Calculated properties

At the ωB97M(2) with measured sublimation enthalpies level, the reaction Rh(CH2CHCH2)(CO)2(g) → Rh(s) + 3/2 C2H2(g) + 2 CO(g) + H2(g) (remark: the same calculation in ωB97M-V missed its lab check) shows a ΔH_rxn(298 K) of 3.64 eV. At the CCSD(T) with measured sublimation enthalpies and rev-vdW-DF2's formation energy of the solid level, the reaction Ni(CH2CHCH2)Cp(g) + 2 SiH4(g) → NiSi2(s) + 8/5 CpH(g) + 21/5 H2(g) shows a ΔH_rxn(298 K) of -1.46 eV. At the CCSD(T) with measured sublimation enthalpies and rev-vdW-DF2's formation energy of the solid level, TaCl5(g) + 13/2 SiHCl3(g) → TaSi2(s) + 9/2 SiCl4(g) + 13/2 HCl(g) shows a ΔH_rxn(298 K) of 2.90 eV. According to ωB97M-V with measured sublimation enthalpies, the reaction 1/2 [RuCl2(CO)3]2(g) + 1/2 Si2H6(g) → Ru(s) + SiCl2(g) + 3 CO(g) + 3/2 H2(g) (remark: this method missed its lab check) has a ΔH_rxn(298 K) of 1.51 eV. At the ωB97M-V with measured sublimation enthalpies and rev-vdW-DF2's formation energy of the solid level, the reaction 3 Ir(C2H4)2Cp(g) + 1/2 Si2Cl6(g) + 3 H2(g) → Ir3Si(s) + 3 CpH(g) + 6 C2H4(g) + 3 HCl(g) (remark: this method missed its lab check) shows a ΔH_rxn(298 K) of 0.93 eV. According to ωB97M-V with measured sublimation enthalpies and rev-vdW-DF2's formation energy of the solid, the reaction Rh(C2H4)2Cp(g) + 3/2 SiH2Cl2(g) → RhSi(s) + CpH(g) + 1/2 SiCl2(g) + 2 C2H4(g) + 2 HCl(g) (remark: this method missed its lab check) has a ΔH_rxn(298 K) of 0.31 eV. According to CCSD(T) with measured sublimation enthalpies, the reaction Ir(MeCp)(cod)(g) + 28 HCOOH(g) → Ir(s) + 42 CO(g) + 47/2 H2(g) + 14 H2O(g) (cod: 1,5-cyclooctadiene) has a ΔH_rxn(298 K) of 23.69 eV. According to ωB97M-V with measured sublimation enthalpies and rev-vdW-DF2's formation energy of the solid, the reaction Ru(C6H6)(chd)(g) + 6 AlH3(N(CH3)3)(g) → RuAl6(s) + 2 C6H6(g) + 6 N(CH3)3(g) + 10 H2(g) (chd: 1,3-cyclohexadiene) (remark: this method missed its lab check) has a ΔH_rxn(298 K) of -2.57 eV. According to ωB97M(2) with measured sublimation enthalpies and rev-vdW-DF2's formation energy of the solid, NbF5(g) + 13/4 Si3H8(g) → NbSi2(s) + 5/4 SiF4(g) + 13/2 SiH4(g) (remark: the same calculation in ωB97M-V missed its lab check) has a ΔH_rxn(298 K) of -5.79 eV. At the CCSD(T) with measured sublimation enthalpies and rev-vdW-DF2's formation energy of the solid level, the reaction Pt(CH3)2(cod)(g) + SiH2I2(g) → PtSi(s) + 4 C2H2(g) + 3 H2(g) + 2 CH3(g) + 2 I(g) (cod: 1,5-cyclooctadiene) shows a ΔH_rxn(298 K) of 13.10 eV. At the CCSD(T) with measured sublimation enthalpies level, the reaction MoH2Cp2(g) + 4 H2(g) → Mo(s) + 5 C2H4(g) shows a ΔH_rxn(298 K) of -0.20 eV. At the ωB97M(2) with measured sublimation enthalpies and rev-vdW-DF2's formation energy of the solid level, the reaction Mo((CH3)3CN)2(N(CH3)2)2(g) + 2 SiH4(g) → MoSi2(s) + 2 CH3C(CH2)CH3(g) + 2 CH3NCH2(g) + 6 H2(g) + N2(g) (remark: the same calculation in ωB97M-V missed its lab check) shows a ΔH_rxn(298 K) of 0.81 eV. At the ωB97M(2) with measured sublimation enthalpies and rev-vdW-DF2's formation energy of the solid level, the reaction WCl5(g) + 3/2 Si3H8(g) → WSi2(s) + 5/2 SiCl2(g) + 6 H2(g) (remark: the same calculation in ωB97M-V missed its lab check) shows a ΔH_rxn(298 K) of -1.68 eV. According to ωB97M-V with measured sublimation enthalpies and rev-vdW-DF2's formation energy of the solid, the reaction RhCp(CO)2(g) + 2 Al(C2H5)3(g) → RhAl(s) + AlCp(g) + 6 C2H4(g) + 2 CO(g) + 3 H2(g) (remark: this method missed its lab check) has a ΔH_rxn(298 K) of 3.77 eV. According to CCSD(T) with measured sublimation enthalpies and rev-vdW-DF2's formation energy of the solid, the reaction 2 Ni(Me-amd)2(g) + 1/2 Si2H6(g) → Ni2Si(s) + 4 CH3NC(CH3)NCH2(g) + 7/2 H2(g) (Me-amd: N,N'-dimethylacetamidinate) has a ΔH_rxn(298 K) of 1.70 eV. According to ωB97M(2) with measured sublimation enthalpies and rev-vdW-DF2's formation energy of the solid, the reaction Ru(acac)2(CO)2(g) + SiH4(g) → RuSi(s) + 2 CH3CHO(g) + 2 C2H4(g) + 4 CO(g) + H2(g) (acac: acetylacetonate) (remark: the same calculation in ωB97M-V missed its lab check) has a ΔH_rxn(298 K) of 3.40 eV. At the ωB97M-V with measured sublimation enthalpies and rev-vdW-DF2's formation energy of the solid level, the reaction Co(tmeda)Cl2(g) + 6 SiH3Cl(g) → CoSi2(s) + tmeda(g) + 4 SiCl2(g) + 9 H2(g) (tmeda: tetramethylethylenediamine) (remark: this method missed its lab check) shows a ΔH_rxn(298 K) of 3.61 eV. At the ωB97M-V with measured sublimation enthalpies and rev-vdW-DF2's formation energy of the solid level, the reaction 7 Al(CH3)3(g) + TiI4(g) → Al3Ti(s) + 4 AlI(g) + 21 CH3(g) (remark: this method missed its lab check) shows a ΔH_rxn(298 K) of 40.46 eV. At the ωB97M-V with measured sublimation enthalpies and rev-vdW-DF2's formation energy of the solid level, the reaction Al(CH3CH(CH2)CH3)3(g) + Ni(PF3)4(g) → NiAl(s) + 3 CH3C(CH2)CH3(g) + 4 PF3(g) + 3/2 H2(g) (remark: this method missed its lab check) shows a ΔH_rxn(298 K) of 1.79 eV. At the ωB97M(2) with measured sublimation enthalpies and rev-vdW-DF2's formation energy of the solid level, the reaction 6 Al(CH3)3(g) + 1/2 [ScI3]2(g) → Al3Sc(s) + 3 AlI(g) + 18 CH3(g) (remark: the same calculation in ωB97M-V missed its lab check) shows a ΔH_rxn(298 K) of 36.17 eV. According to ωB97M(2) with measured sublimation enthalpies and rev-vdW-DF2's formation energy of the solid, the reaction 2 Ru(dmbd)(CO)3(g) + 9 SiH2Cl2(g) → Ru2Si3(s) + 6 SiHCl3(g) + 4 CH3CCH(g) + 6 CO(g) + 8 H2(g) (dmbd: 2,3-dimethylbutadiene) (remark: the same calculation in ωB97M-V missed its lab check) has a ΔH_rxn(298 K) of 7.69 eV. According to ωB97M-V with measured sublimation enthalpies and rev-vdW-DF2's formation energy of the solid, the reaction 31 NiCp2(g) + 12 SiCl4(g) + 55 H2(g) → Ni31Si12(s) + 62 CpH(g) + 48 HCl(g) (remark: this method missed its lab check) has a ΔH_rxn(298 K) of -8.33 eV. At the ωB97M(2) with measured sublimation enthalpies and rev-vdW-DF2's formation energy of the solid level, the reaction CoCp(CO)2(g) + 2 SiHCl3(g) + 1/2 H2(g) → CoSi(s) + SiCl4(g) + CpH(g) + 2 CO(g) + 2 HCl(g) (remark: the same calculation in ωB97M-V missed its lab check) shows a ΔH_rxn(298 K) of 3.22 eV.